- silicon (Si), tellurium-vacancy pair (Te$_\text{Si}$–V$_\text{Si}$), total magnetization (μB): 1 for q = +1, 2 for q = 0: HSE06 (remark: the spin is unsure) generalised configuration coordinate offset ΔQ between the +1 and 0 charge states 3.70 amu^½ Å, largest atom displacement on changing charge state, +1/0 0.29 Å